Calculated properties

PBEsol (partly with r²SCAN force constants) + T-matrix and Boltzmann transport run on 4H-SiC, molybdenum atom occupying a carbon lattice site, 4H polytype, hexagonal (h) C site, charge +2, Mo relaxed off the site, like an interstitial beside a vacancy, no free-carrier scattering, averaged over directions (remark: the same calculation in r2SCAN missed its lab check on dopants that give free carriers; the defect's scattering is probably a little low; from a small supercell, whose images affect the defect strongly) finished: lattice thermal conductivity κ_L (300 K, 1e17 defects/cm³) = 422 W m⁻¹ K⁻¹, lattice thermal conductivity at 300 K for a defect concentration of 1 × 10¹⁸ cm⁻³ = 397 W m⁻¹ K⁻¹, lattice heat conductivity for 1 × 10¹⁹ defects per cubic centimeter at 300 K = 275 W m⁻¹ K⁻¹, k_ph (300 K, defect conc. 1e20 cm⁻³) = 112 W m⁻¹ K⁻¹